Formula; System; Method; Remark; Result
Ir(111) surface reaction H* + Zn(C2H5)* → C2H6* + Zn*; -; RPBE//rev-vdW-DF2; this method puts whole depositions too far uphill; Δ_rE for separately adsorbed species 0.07 eV
pristine Mo(110); iodoethane adsorbed, 1.12 nm² cell; rev-vdW-DF2//r2SCAN+rVV10; this method missed its lab check on desorption; E_ads of the molecule (negative = bound) -1.41 eV